Simulation summary

crystal	space group	case	theory	remark	result
4H-SiC	P6_3mc	V_Si–N_C pair, on a hexagonal C lattice site and a quasi-cubic Si lattice site, total spin moment 1 μB in the 0 charge state and 2 μB in the -1 charge state	HISS + one-dimensional multiphonon theory with HSE06 coupling	may be a broken-symmetry spin state; other routes probably dominate; depends on where the coupling is taken; such values missed their lab check badly, and real capture can be far faster	direct multiphonon capture cross-section at 300 K (hole capture at charge -1) 1.2e-22 cm²
α-Al2O3	R-3c	Re_Al defect, spin magnetic moments of 1 and 2 μB in charge states +3 and +2, respectively	HSE06 + one-dimensional multiphonon theory	from an extrapolated curve; the repulsion is overstated; such values missed their lab check badly, and real capture can be far faster	direct multiphonon capture cross-section at 300 K (hole capture at charge +2) 1.8e-21 cm²; direct multiphonon capture cross-section at 150 K (hole capture at charge +2) 5e-23 cm²; direct multiphonon capture cross-section at 450 K (hole capture at charge +2) 9.4e-21 cm²; direct multiphonon capture coefficient at 300 K (hole capture at charge +2) 1.5e-14 cm³/s; activation energy of the capture cross-section near 300 K (hole capture at charge +2) 0.11 eV
InGaZnO4 (indium gallium zinc oxide)	P2/m	O_i–Hf_In pair, ordered-cation cell, In site, coordination number 6 (O), d_avg = 2.19 Å, M = 1 μB (q = 0), M = 0 μB (q = -1)	r2SCAN + one-dimensional multiphonon theory with HSE06 coupling	one charge is never the lowest (negative U); from an extrapolated curve; other routes probably dominate; such values missed their lab check badly, and real capture can be far faster	direct multiphonon capture cross-section at 300 K (hole capture at charge -1) 7.1e-15 cm²
beta-Si3N4	-	V_N–O_N pair, at N sites with 3 Si neighbors (average 1.73 Å) and 3 Si neighbors (average 1.74 Å), spin moment 0 μB in the -2 charge state and 1 μB in the -3 charge state	HISS + one-dimensional multiphonon theory with HSE06 coupling	the repulsion is overstated; such values missed their lab check badly, and real capture can be far faster	direct multiphonon capture cross-section at 300 K (electron capture at charge -2) 8.4e-21 cm²
rhombohedral LaAlO3	-	V_La defect, spin magnetic moments of 1 and 0 μB in charge states -2 and -3, respectively	HISS + one-dimensional multiphonon theory with HSE06 coupling	from an extrapolated curve; near or past the s-wave limit, so it only shows fast capture; such values missed their lab check badly, and real capture can be far faster	direct multiphonon capture cross-section at 300 K (hole capture at charge -3) 7.8e-13 cm²
β-Ga2O3	C2/m	Ca on Ga's site next to a vacancy of O, on the O site with 3 Ga neighbours at a mean 1.91 Å and the Ga site with 6 O neighbours at a mean 2.00 Å, net spin 0 μB at charge +1 and 1 μB at charge 0	HSE06 + one-dimensional multiphonon theory	one charge is never the lowest (negative U); one vibration describes it poorly; from an extrapolated curve; other routes probably dominate; such values missed their lab check badly, and real capture can be far faster	direct multiphonon capture cross-section at 300 K (electron capture at charge +1) 4.4e-19 cm²; direct multiphonon capture cross-section at 450 K (electron capture at charge +1) 4.5e-17 cm²; direct multiphonon capture coefficient at 300 K (electron capture at charge +1) 1e-11 cm³/s; activation energy of the capture cross-section near 300 K (electron capture at charge +1) 0.36 eV
diamond cubic Si	Fd-3m	In_Si–In_Si pair, spin magnetic moments of 0 and 1 μB in charge states 0 and -1, respectively	HISS + one-dimensional multiphonon theory with HSE06 coupling	such values missed their lab check badly, and real capture can be far faster	direct multiphonon capture cross-section at 300 K (electron capture at charge 0) 2.3e-17 cm²
zinc-blende AlAs	-	V_Al defect, spin magnetic moments of 1 and 0 μB in charge states -2 and -3, respectively	DD-r2SCAN + one-dimensional multiphonon theory with HSE06 coupling	such values missed their lab check badly, and real capture can be far faster	direct multiphonon capture cross-section at 300 K (electron capture at charge -2) 1.6e-21 cm²
HfZrO4 (hafnium zirconium oxide)	Pc	H_i–Sc_Hf pair, spin magnetic moments of 0 and 1 μB in charge states 0 and -1, respectively	r2SCAN + one-dimensional multiphonon theory with HSE06 coupling	one charge is never the lowest (negative U); one charge would lose its carrier to a band; from an extrapolated curve; such values missed their lab check badly, and real capture can be far faster	direct multiphonon capture cross-section at 300 K (electron capture at charge 0) 1.1e-18 cm²
diamond-cubic Ge	Fd-3m	N on Ge's site next to Sn on Ge's site, net spin 1 μB at charge 0 and 0 μB at charge -1	r2SCAN + one-dimensional multiphonon theory with HSE06 coupling	one vibration describes it poorly; from an extrapolated curve; such values missed their lab check badly, and real capture can be far faster	direct multiphonon capture cross-section at 300 K (hole capture at charge -1) 1.8e-14 cm²
monoclinic HfO2	P21/c	Al on Hf's site next to a vacancy of O, on the O site with 4 Hf neighbours at a mean 2.20 Å, net spin 0 μB at charge -1 and 1 μB at charge -2	DD-r2SCAN + one-dimensional multiphonon theory with HSE06 coupling	the pair isn't bound at some charges; from an extrapolated curve; such values missed their lab check badly, and real capture can be far faster	direct multiphonon capture cross-section at 300 K (electron capture at charge -1) 5.7e-17 cm²
hexagonal La2O3	P-3m1	N_O defect, μ_tot(q = +4) = 1 μB, μ_tot(q = +3) = 2 μB, q = +4 in a metastable atomic configuration	DD-r2SCAN + one-dimensional multiphonon theory with HSE06 coupling	may be a broken-symmetry spin state; one charge is never the lowest (negative U); the host also self-traps holes; other routes probably dominate; the repulsion is overstated; such values missed their lab check badly, and real capture can be far faster	direct multiphonon capture cross-section at 300 K (hole capture at charge +3) 1.8e-21 cm²